KAuH$_{3}$ [I4/mmm, No. 139], rubidium atom occupying a potassium lattice site, site fraction 1/8 / r²SCAN / lattice parameter a 5.853 angstrom / c-axis length 8.514 angstrom / average of the 12 shortest interatomic distances from the doping site 3.047 angstrom / change in average atomic volume 1.820 %
NiO$_{2}$ [P6$_{3}$mc, No. 186], nanosheet, number of layers: 2 / HSEsol / computed band gap 2.8 eV
(11$\bar{2}$0) In$_{4}$AlN$_{3}$P$_{2}$ surface [R3m, No. 160], t$_{film}$ = 3.7 Å / GGA-PBEsol / CBM depth below vacuum 3.8 eV
ordered Ga$_{0.625}$Al$_{0.375}$Sb [Amm2, No. 38], neutral gallium vacancy (site 2 of 3), 32 atoms/cell / HSE / computed widest gap in the density of states around E$_{F}$ 0.814 eV / computed energy gap between occupied and unoccupied states 0.000 eV
Cu4MnTe4 [I-42m] / PBEsol+DMFT / largest persistent d-electron local moment in the paramagnet 3.677 μ_B / largest instantaneous d-shell moment m$_{inst}$ 3.801 μ_B
(100) PuOBr surface [P4/nmm, No. 129], t$_{film}$ = 8.1 Å / GGA-PBEsol / avg. NN distance r$_{NN}$ 2.469 angstrom / z$_{max}$ − z$_{min}$ of the slab's atomic positions 5.806 angstrom / smallest interatomic separation 2.150 angstrom
Co$_{2}$CdSi [Cmmm, No. 65] / SevenNet-0 (machine-learned potential) / VRH shear modulus G 56.84 GPa / Young's modulus E in the Hill approximation 154.8 GPa / single-crystal elastic constant C11 312.4 GPa / single-crystal elastic constant C12 169.5 GPa / single-crystal elastic constant C13 123.7 GPa / single-crystal elastic constant C33 245.1 GPa
SrCu$_{4}$As$_{2}$ [P4$_{2}$/mnm, No. 136] / r²SCAN / lattice parameter a 7.633 angstrom / c-axis length 3.923 angstrom